At the r2SCAN on PBEsol geometries level, Ru_Nb at the 71° mixed 1/2⟨111⟩ dislocation in Nb in Im-3m, cubic (b = 1/2⟨111⟩, line direction ⟨111⟩, slip plane (110), defect spacing of 8.5 Å along the line) (remark: this method missed its lab check in other metals) shows a defect–dislocation interaction energy, with attraction counted as positive of 0.16 eV.
At the DFT-r2SCAN level, Cr on the Si sublattice at the C-terminated core of the Frank partial dislocation of vacancy character in SiC in P63mc, hexagonal (4H polytype, b = 1/4[0001], ξ along ⟨11-20⟩, faulted (0001) plane, lowest-energy core among those searched, 12.3 Å line length per defect) (remark: this method missed its lab check in Si) shows a dislocation binding energy for a Fermi level 0.57 eV above the valence band maximum, positive if attractive of 1.55 eV and a dislocation binding energy for a Fermi level 1.74 eV above the valence band maximum, positive if attractive of 1.73 eV.
According to DFT-r2SCAN, Ge_As at the B core of the 30° Shockley partial dislocation in BAs in F-43m, cubic (Burgers vector 1/6⟨112⟩, line along ⟨110⟩, glide plane (111), core structure: glide set, with its core atoms paired along the line, one defect per 13.5 Å of line) (remark: this method missed its lab check in Si; only the best place tried, as it's hardly bound or is repelled; the clean dislocation would itself be charged; includes the potential of a charged line, which depends on the cell) has a defect–dislocation binding energy for q = -1, positive for attraction of -0.05 eV.
At the RPBE on PBEsol geometries level, Ag on Ta's site at the 1/2⟨111⟩ 71° mixed dislocation in Ta in Im-3m (Burgers vector 1/2⟨111⟩, line along ⟨111⟩, glide plane (110), one defect per 8.5 Å of line) (remark: the same calculation in r2SCAN missed its lab check) shows a defect–dislocation interaction energy, with attraction counted as positive of 0.19 eV.
According to dielectric-dependent r2SCAN hybrid on r2SCAN geometries, Ag_Ge at the 90° Shockley partial in Ge in Fd-3m, cubic (Burgers vector 1/6⟨112⟩, line along ⟨110⟩, glide plane (111), core structure: glide set, with the single-period reconstruction, one defect per 16.1 Å of line) (remark: the same calculation in r2SCAN missed its lab check in Si; an electronic state is unsure) has a defect–dislocation binding energy for q = -1, positive for attraction of 1.42 eV.
At the dielectric-dependent r2SCAN hybrid on r2SCAN geometries level, Ga-site Ti at an a-type TED in GaN in P63mc, hexagonal (Burgers vector 1/3⟨11-20⟩, line along [0001], glide plane (1-100), core structure: 8 ring, one defect per 10.4 Å of line) (remark: the same calculation in r2SCAN missed its lab check in Si; the clean core has a lower form, which was corrected for; the core shifts or is rebuilt, so it depends on the defects' spacing) shows a defect–dislocation binding energy for q = +1, positive for attraction of 0.82 eV.
According to dielectric-dependent r2SCAN hybrid on r2SCAN geometries, interstitial lithium atom at a 90° Shockley partial dislocation in C in Fd-3m, cubic (Burgers vector 1/6⟨112⟩, line along ⟨110⟩, glide plane (111), core structure: glide set, with the double-period reconstruction, one defect per 10.1 Å of line) (remark: the same calculation in r2SCAN missed its lab check in Si) has a defect–dislocation binding energy for q = +1, positive for attraction of 2.44 eV.
At the DFT-r2SCAN level, interstitial calcium atom at a 90° Shockley partial dislocation in Si in Fd-3m, cubic (Burgers vector 1/6⟨112⟩, line along ⟨110⟩, glide plane (111), core structure: glide set, with the double-period reconstruction, one defect per 15.4 Å of line) (remark: this method missed its lab check) shows a defect–dislocation binding energy for q = +2, positive for attraction of 2.08 eV and a defect–dislocation binding energy for q = +1, positive for attraction of 2.13 eV.
According to DFT-r2SCAN, In-site Be at a perfect 60° dislocation with In core in InP in F-43m, cubic (Burgers vector 1/2⟨110⟩, line along ⟨110⟩, glide plane (111), core structure: glide set, with a 5/7 ring and a single period, one defect per 16.7 Å of line) (remark: this method missed its lab check in Si; includes the potential of a charged line, which depends on the cell) has a dislocation binding energy for a Fermi level 0.22 eV above the valence band maximum, positive if attractive of 0.61 eV and a dislocation binding energy for a Fermi level 0.89 eV above the valence band maximum, positive if attractive of 0.50 eV.
According to RPBE on PBEsol geometries, substitutional Mo on the Ag site at the 1/2⟨110⟩ edge dislocation in Ag in Fm-3m, cubic (b = 1/2⟨110⟩, line direction ⟨112⟩, slip plane (111), defect spacing of 9.9 Å along the line) (remark: the same calculation in r2SCAN missed its lab check; relaxed with another moment than this method's; only the best place tried, as it's hardly bound or is repelled) has a defect–dislocation interaction energy, with attraction counted as positive of -0.05 eV.
According to dielectric-dependent r2SCAN hybrid on r2SCAN geometries, interstitial Na at the Te core of the 30° Shockley partial in CdTe in F-43m (Burgers vector 1/6⟨112⟩, line along ⟨110⟩, glide plane (111), lowest core structure found, one defect per 18.5 Å of line) (remark: the same calculation in r2SCAN missed its lab check in Si; includes the potential of a charged line, which depends on the cell) has a defect–dislocation binding energy for q = +1, positive for attraction of 0.84 eV.
At the HSE06 on r2SCAN geometries level, Si_Ga at the P core of the 30° Shockley partial dislocation in GaP in F-43m, cubic (Burgers vector 1/6⟨112⟩, line along ⟨110⟩, glide plane (111), core structure: glide set, with its core atoms paired along the line, one defect per 15.4 Å of line) (remark: the same calculation in r2SCAN missed its lab check in Si; the core shifts or is rebuilt, so it depends on the defects' spacing; includes the potential of a charged line, which depends on the cell) shows a dislocation binding energy with the Fermi level at the middle of the band gap, positive if attractive, defect charge +1 in the bulk and -1 at the dislocation core of 0.27 eV and a defect–dislocation binding energy for q = +1, positive for attraction of 0.09 eV.